Computed values

compound  symmetry  system  theory  remark  result
Fe₅O₈  P4₃2₁2, #96  -  r²SCAN+U  -  E_f -1.56 eV atom⁻¹
Sc₂SrSiO₆  P1̄, #2  -  r²SCAN  -  E_f -3.41 eV atom⁻¹
MnNiO₃  Pnnm, #58  -  HSE  -  mean altermagnetic spin-splitting energy calculated with the HSE06 hybrid functional 0.052 eV
NiN₂O₂F₄  C2/m, #12  start: HSE06  spin-polarised G0W0@HSE06 (with r²SCAN+U's spin-orbit coupling added)  -  fundamental gap from one-shot GW on top of HSE06 including spin–orbit effects 3.74 eV; E(lowest empty d) − E_CBM (G₀W₀/HSE06 + SOC) 4.59 eV
FeMnBi₂O₆  P1, #1  -  r²SCAN  -  E_f -1.56 eV atom⁻¹
AlSc₂MnO₆  P6̄m2, #187  -  r²SCAN  the magnetic order is undecided  maximum local magnetic moment 3.05 μB; J_s 0.00 T
Ag₄CaO₃  P1̄, #2  -  r²SCAN  -  density ρ 6.36 g/cm^3; energy relative to competing phases 45 meV atom⁻¹; energy of cohesion 3.65 eV atom⁻¹
CrAlCoBSe₆  P3̄, #147  -  r²SCAN+rVV10  -  density ρ 5.09 g/cm^3; energy relative to competing phases 68 meV atom⁻¹; energy of cohesion 4.06 eV atom⁻¹; Fermi-level density of states 0.24 per eV per atom
Fe₄S₃  Pmma, #51  -  r²SCAN+rVV10  -  E_f -0.42 eV atom⁻¹
Cr₅Ge  P4₂/mmc, #131  -  r²SCAN  -  V/N 11.9 A^3/atom
TiSc₄N₅  I4/mmm, #139  -  r²SCAN  -  E_f -2.12 eV atom⁻¹
Ca4Ga5As  P-3m1  -  r²SCAN  -  E_f -0.74 eV atom⁻¹